First-principles data

According to PET-OMat-S (machine-learned potential), Pb2CdSnS4 in P4mm has a frequency of the lowest Γ-point optical mode (negative values denote imaginary frequencies) of -64.79 cm⁻¹.
According to SCAN, Pd4Au5 in C2/m has a ΔHf of -0.11 eV per atom.
According to SOGGA, BaRuF6 in R-3m has a total magnetic moment per atom of 0.25 μB per atom.
According to r²SCAN, Y3PdNiCuSi3 in P-6 ((0001) plane strained biaxially by +1.2%) has an atomic volume of 17.9 A^3/atom.